crystal & space group & case & method & remark & E_surf [J m-2] \\
\hline
Zr6MoAg & C2/m, no. 12 & (100) slab, 11.6 Å film & r2SCAN+SOC & doubtful: it includes the strain energy of another functional's geometry & 1.62 \\
RhNi3 & Pm-3m & (111) surface, 6.2 Å film & HSE06 & doubtful: it includes the strain energy of another functional's geometry & 1.18 \\